Simulation summary

## monoclinic HfO2 (space group P21/c), Mg on Hf's site next to Nb on Hf's site, charge 0, spin 1/2, about C1 symmetry, nucleus: O with 3 Hf at 2.05 to 2.19 Å, 2.63 Å from the atom with the most spin
HSE06 results
remark: this charge is never the stable one; the sign means little, as η is near 1
¹⁷O quadrupolar coupling constant C_Q: -1.49 MHz
η_EFG: 0.98